Formula & Space group & Case & Method & Remark & Result \\
\hline
tetragonal lithium yttrium fluoride(101) & - & thickness t = 9.3 Å & optB88-vdW & doubtful: the cell's symmetry or starting geometry may have kept it from a lower structure & valence band maximum below the vacuum level 8.25 eV \\
K3Na2I5 & Immm & (010) surface, 10.3 Å film & DFT (PBEsol) & - & CBM depth below vacuum 1.87 eV \\